Calculated properties

Task: estimate the r2SCAN meta-GGA result for tetragonal BaV2As2 (space group I4/mmm).
Answer: formation enthalpy -0.88 eV atom⁻¹

Q: What does r2SCAN meta-GGA give for orthorhombic La2WN4 (space group Aea2) (NSP calculation)?
A: The formation enthalpy is -1.36 eV atom⁻¹.